Computed values

Compound	Symmetry	System	Method	Result
ordered In₀.₂₅Ga₀.₇₅P₀.₂₅As₀.₇₅	#6	Te substituting for As (Te_As) (next to 2 Ga and 2 In), 1 out of 12	DFT (PBEsol)	cell length a 5.741 Å; unit cell dimension b 4.067 Å; lattice constant c 8.157 Å; average distance from the dopant site to its 4 nearest neighbors 2.764 Å; ΔV/V (per-atom volumes) 2.359 %
CoNiAl2	P2/m	-	DFT (PBE)	cell length a 4.211 Å; unit cell dimension b 2.715 Å; lattice constant c 4.721 Å; conventional unit-cell parameter β 112.2 deg
GaAl3N4	Cm	Si substituting for Ga (site 1 of 2), 1 in 4	DFT (r2SCAN)	cell length a 10.09 Å; unit cell dimension b 6.240 Å; lattice constant c 7.401 Å; average distance from the dopant site to its 4 nearest neighbors 1.781 Å; ΔV/V (per-atom volumes) -0.224 %
ordered ZnS₀.₈Te₀.₂	#119	I substituting for S (I_S) (site 1 of 2), x_I = 12.5%	DFT (PBEsol)	cell length a 3.965 Å; lattice constant c 27.97 Å; average distance from the dopant site to its 4 nearest neighbors 2.926 Å; ΔV/V (per-atom volumes) 5.579 %